[DFT-PBEsol] MgMnAu₂, thin film exposing the (110) face, ca. 9 Å thick, outermost magnesium exchanged for cadmium: work function Φ = 4.53 eV
[vdW-DF3-opt1] TaNbN [P21/m], (010) surface, 9.3 Å film: computed Eg = 0.00 eV
[DFT-r2SCAN] Zr₄NbPd₃, thin film exposing the (110) face, ca. 7 Å thick, outermost palladium exchanged for silver: work function Φ = 4.23 eV
[DFT-r2SCAN] cubic calcium metagermanate perovskite: isotropic aggregate VP = 8.688 km s⁻¹, transverse wave speed cT in a polycrystalline solid = 5.151 km s⁻¹, Debye temperature from elastic wave velocities = 778.0 K; vs experimental value: CaGeO3 (perovskite, Pnma): longitudinal speed of sound = 8.15 km/s, transverse speed of sound = 4.59 km/s
[HISS] YPt2Sn, (10-10) film, about 12 Å thick, with Pd for the outermost Pt: work function Φ = 3.45 eV
[r2SCAN+D4] BiInSb2Se6 [Cm], sheet, 1 layer (remark: doubtful): electron affinity (EA) = 4.61 eV
[DFT-HSE06] orthorhombic Ca₂Pb₄Te₃Se₃ [#47]: median optical transition energy = 3.612 eV
[HSE06+D3] ZnPS3 [R-3], sheet, 4 layers: computed Eg = 3.32 eV; vs experimental value: bulk ZnPS3 (C2/m): optical gap = 3.4 eV